LDA gives a (0001)-oriented film of Mg4PdZn2 (slab thickness of about 7 Å, indexed in the ordered cell, Mg atoms nearest the surface replaced with In) (remark: doubtful) a density of states within about 0.2 eV of the Fermi energy of 0.499 states/eV per atom.
HSE06 predicts that ScPdIn2 (#12) has a density of states within about 0.2 eV of the Fermi energy of 0.504 states/eV per atom.
LDA predicts that the (11-20) surface of FeCo3Pd2 (P3m1) (7.8 Å film) has a density of states within about 0.2 eV of the Fermi energy of 1.031 states/eV per atom, a spin polarisation in the vicinity of the Fermi level of -70.34 % and a maximum site-projected spin moment of 3.067 Bohr magnetons.
r²SCAN predicts that the (100) surface of YGeS (I4/mmm) (7.5 Å film) has a density of states within about 0.2 eV of the Fermi energy of 0.430 states/eV per atom.
LDA predicts that a Ti2Pt3Zn2(0001) slab (#166) (13.2 Å thick film) has a density of states within about 0.2 eV of the Fermi energy of 0.501 states/eV per atom.
r²SCAN predicts that a Sc2NiCu6(100) slab (#12) (10.9 Å thick film) has a density of states within about 0.2 eV of the Fermi energy of 0.474 states/eV per atom.
HSE06 gives a La3Rh2CuIn3(10-10) slab (#189) (13.0 Å thick film) (remark: doubtful) a density of states within about 0.2 eV of the Fermi energy of 0.421 states/eV per atom.
WC gives the (110) surface of PtHg (P4/mmm) (12.6 Å film) (remark: doubtful) a density of states within about 0.2 eV of the Fermi energy of 0.367 states/eV per atom.
LDA gives ruthenium triiodide (#162) a density of states within about 0.2 eV of the Fermi energy of 1.242 states/eV per atom and a maximum site-projected spin moment of 0.000 Bohr magnetons.
r²SCAN predicts that a free-standing 2D crystal of Hf2Ti2Se7Te (#6) (2L) has a density of states within about 0.2 eV of the Fermi energy of 0.188 states/eV per atom.
LDA gives a La6In2N(111) slab (#225) (17.5 Å thick film) a density of states within about 0.2 eV of the Fermi energy of 1.087 states/eV per atom.
PBEsol gives a (11-20) film of HfN (about 8 Å thick) a density of states within about 0.2 eV of the Fermi energy of 0.331 states/eV per atom.
r²SCAN gives the (10-10) surface of Sc3Ir2Co (P-3m1) (11.6 Å film) a density of states within about 0.2 eV of the Fermi energy of 0.407 states/eV per atom, a spin polarisation in the vicinity of the Fermi level of -1.65 % and a maximum site-projected spin moment of 1.742 Bohr magnetons.
r²SCAN predicts that a CaIr2In7(100) slab (#139) (9.1 Å thick film) has a density of states within about 0.2 eV of the Fermi energy of 0.525 states/eV per atom.
HSE06 gives a (0001)-oriented film of Co2Si3 (approximately 9 Å thick, with Ge on the outermost Si sites) a density of states within about 0.2 eV of the Fermi energy of 0.420 states/eV per atom.
r²SCAN predicts that a Mg2ScZn(100) slab (#139) (9.0 Å thick film) has a density of states within about 0.2 eV of the Fermi energy of 0.595 states/eV per atom.